First-principles data

crystal; symmetry; case; experiment; method; remark; result
orthorhombic Cu2NiSn; Pmn21; (100) facet, film thickness 6.4 Å; -; DFT (PBE); -; electronic density of states near the Fermi level (within about 0.2 eV) 0.526 states/eV per atom
monoclinic SnPbSi3Ge5; Cm; -; -; WC; doubtful: it includes the strain energy of another functional's geometry; formation energy 0.1 eV/atom
SnSi2HfO8; Pmmm; -; -; DFT (PBEsol); doubtful; E_mix (ref. Sn3HfO8 and Si3HfO8, both Pmmm) 11.56 meV per atom
monoclinic MgSnZn4O6; Cm; -; -; DFT (PBE); -; "calculated density 5.220 g/cm3; mean nearest-neighbour (NN) spacing 2.005 Å; lattice parameter a 12.29 Å; unit cell dimension b 3.362 Å; length of lattice vector c 8.114 Å; conventional unit-cell parameter β 108.2 degrees"
La2CdSnO6; P21/c; -; -; DFT (PBEsol); -; minimum interatomic distance 2.009 Å
rhombohedral FeBr3 (ferric bromide); R-3; neutral interstitial Br (Br_i), Br-rich case, periodic cell with 32 atoms; -; PET-OMat-S (machine-learned potential); doubtful: it includes the strain energy of another functional's geometry; E_form 1.2 eV
V2MoO8; -; two-dimensional crystal; -; HSE06 hybrid DFT; doubtful; ionization potential 9.5 eV
monoclinic Sn4SSe2Te; Pm; two-dimensional crystal, number of layers: 1; -; rev-vdW-DF2; doubtful; CBM depth below vacuum 3.8 eV
ZnO; P42/mnm; -; ZnO (wurtzite, P63mc): band gap = 3.2 eV; DFT (PBE); -; calculated lowest direct bandgap 0.794 eV
Si2CGe; P-4m2; neutral C vacancy, 32-atom cell; -; DFT (PBEsol); -; "mean outward relaxation of the nearest neighbours around the defect -0.211 Å; max. displacement of host atoms 0.336 Å"
Co (cobalt); -; (001) slab, thickness: approx. 9 Å; -; DFT (PBEsol); -; "lattice parameter a 2.458 Å; mean nearest-neighbour (NN) spacing 2.415 Å"
monoclinic HfZrO4 (HZO); Pc; neutral Hf-on-Zr antisite defect (Hf_Zr), 24-atom host supercell; -; DFT (PBEsol); -; "mean outward relaxation of the nearest neighbours around the defect -0.015 Å; max. displacement of host atoms 0.021 Å"